formula, system, functional, remark, Ir-C distance in the transition state (breaking bond) [Å], magnitude of the transition state's imaginary frequency (rigid slab) [cm-1], net Bader charge on the adsorbate in the transition state [e], zero-point correction to the forward barrier [eV]
Ir(C2H4)* dissociation into Ir* and C2H4* on I-precovered Ir(111) (3.9 I/nm²), simulation cell of 1.03 nm² in the surface plane, rev-vdW-DF2, DFT didn't follow the whole path, 2.47, 89, -0.08, -0.04